Simulation summary

Ti2CSb [P63/mmc] by DFT-PBEsol (remark: without LO-TO splitting) -> highest zone-center phonon 611 cm-1
AsSeCl [C2/m], at 1 GPa by DFT (LDA) (remark: without LO-TO splitting) -> highest zone-center phonon 288 cm-1